Computed values

Formula & Space group & Theory & Formation energy [eV/atom] \\
\hline
FeCoSi2 & P21, monoclinic & GGA-PBE & -0.53 \\